Simulation summary

When the gas-phase ion-pair formation e⁻ + Ti(NH2)2(NMe2) → Ti(NH2)2⁺ + NMe2⁻ + e⁻ is calculated with CCSD(T)//ωB97X-D3(BJ) (remark: not checked against measurements), the thermochemical onset at 0 K is 9.74 eV.

We ran ωB97M-V//ωB97X-D3(BJ) on the gas-phase dissociative ionization e⁻ + Cu(PMe3) → Cu⁺ + PMe3 + 2 e⁻ (remark: not checked against measurements) and found that its thermochemical onset at 0 K is 8.48 eV.

When the gas-phase dissociative ionization e⁻ + SeMeCl → SeMe⁺ + Cl + 2 e⁻ is calculated with B2GP-PLYP-D3(BJ)//ωB97X-D3(BJ) (remark: not checked against measurements), the thermochemical onset at 0 K is 11.35 eV.

When the gas-phase dissociative electron attachment e⁻ + MgH(NEtMe) → MgH + NEtMe⁻ is calculated with B2GP-PLYP-D3(BJ)//ωB97X-D3(BJ) (remark: not checked against measurements), the thermochemical onset at 0 K is 2.41 eV.

When dissociative electron ionisation of an isolated MoFCl3 molecule into MoCl3⁺, atomic fluorine and 2 outgoing electrons is calculated with B2GP-PLYP-D3(BJ)//ωB97X-D3(BJ) (remark: not checked against measurements), the thermochemical onset at 0 K is 13.51 eV.

When the gas-phase dissociative ionization e⁻ + AuCl(PH3) → Au(PH3)⁺ + Cl + 2 e⁻ is calculated with ωB97M-V//ωB97X-D3(BJ) (remark: not checked against measurements), the thermochemical onset at 0 K is 10.93 eV.

We ran r2SCAN-D4//ωB97X-D3(BJ) on the gas-phase dissociative electron attachment e⁻ + GaMe2(OMe) → GaMe(OMe) + CH3⁻ (remark: not checked against measurements) and found that its thermochemical onset at 0 K is 3.05 eV.

We ran CCSD(T)//ωB97X-D3(BJ) on the gas-phase dissociative ionization e⁻ + AlMe2(SMe) → AlMe(SMe)⁺ + CH3 + 2 e⁻ (remark: not checked against measurements) and found that its thermochemical onset at 0 K is 10.02 eV.